Computed values

[vdW-DF2] Zr(NMe2)4 adsorbed on bare Mo(110), molecularly adsorbed at 0.89 per nm²: shortest bond from adsorbate N to surface Mo = 2.42 Å